Simulation summary

| Compound | Space group | System | Method | Remark | Result |
|---|---|---|---|---|---|
| hexagonal BaPdO₃ | No. 186 | - | DFT (PBEsol) | - | theoretical electronic band gap 1.60 eV |
| rhombohedral Ti₂GaN | No. 160 | - | HISS | - | theoretical electronic band gap 0.00 eV |
| tetragonal NiAu₈ | No. 139 | - | AM05 | - | electronic DOS in a window of about ±0.2 eV centered on the Fermi energy 0.381 states/eV per atom |
| tetragonal In₂GaN₃ | No. 119 | - | DFT (r2SCAN) | - | cell volume per atom 14.1 Å3/atom |
| trigonal CsPdO₆Br | No. 149 | - | DFT (r2SCAN) | - | lowest Γ-point phonon frequency excluding acoustic modes (imaginary reported as negative) 52.24 cm^-1; direction-averaged optical dielectric constant 4.413; direction-averaged n(0) 2.101 |
| rhombohedral CaBiO₃ | No. 146 | - | r2SCAN+D3(BJ)-ATM | doubtful | effective mass of electrons 4.13 m_0 |
| monoclinic PNO | No. 9 | under biaxial strain of +3% in the (001) plane | DFT-LDA | - | theoretical electronic band gap 4.88 eV |
| trigonal Cd₃Zn₃SeTe₅ | No. 156 | +3% strain along [0001], no Poisson relaxation | DFT (PBEsol) | - | lowest Γ-point phonon frequency excluding acoustic modes (imaginary reported as negative) 21.37 cm^-1 |
| C15 NbCo2 | Fd-3m | - | DFT (r2SCAN) | - | electronic DOS in a window of about ±0.2 eV centered on the Fermi energy 1.474 states/eV per atom |
| rhombohedral Mo₂AuC | No. 160 | - | hybrid DFT (HSE06) | - | theoretical electronic band gap 0.00 eV |
| orthorhombic Li₂TaNbO₆ | No. 38 | - | HSE06+BSE | - | exciton binding energy (lowest direct state) 1.613 eV; excitation energy of the lowest-lying bright excitonic state 3.819 eV; index of refraction at 589 nm (excitons included) 1.956 |
| orthorhombic In₅NP₃As | No. 44 | -2% strain applied along the [100] axis | DFT (PBEsol) | - | E(ε) − E(0) 2.671 meV/atom; uniaxial stress σ (positive in tension) -1.844 GPa |
| orthorhombic TaTiW | No. 74 | - | PET-OMat-S (machine-learned potential) | - | cell volume per atom 17.1 Å3/atom |
| tetragonal PdAgZn | No. 107 | - | HSE12s | doubtful: it relaxed to a cell whose proportions differ from the given one's by over 8%; without LO-TO splitting | highest Γ-point phonon frequency 176 cm^-1 |
| rhombohedral CdSiS₃ | No. 148 | - | MACE-MPA-0 (machine-learned potential) | - | cell volume per atom 19.5 Å3/atom |
| monoclinic Mo₂SSe₂Te | No. 6 | under biaxial strain of +2% in the (001) plane | rVV10 | - | cell volume per atom 22.6 Å3/atom |